Simulation summary

| crystal | case | functional | result |
|---|---|---|---|
| cerium-doped HfO₂ in the polar Pca2_1 phase, Ce on 6.25% of cation sites | (001)-oriented film at +3% epitaxial strain, biaxial, one Hf₃₀Ce₂O₆₄ special quasirandom structure, uniform switching in which polar layers become spacers and vice versa | HSE06 on r2SCAN+rVV10 geometries | theoretical band gap (at the transition state) 3.87 eV |
| OC(O)CC(O)O* → CC(O)O* + CO₂* on Ir(100) | - | RPBE//rev-vdW-DF2 | activation barrier from the adsorbed reactant 1.05 eV |